Calculated properties

[r2SCAN] B3Ba5BrO9 (C222_1): modulus of rigidity = 21 GPa, Young's modulus = 58 GPa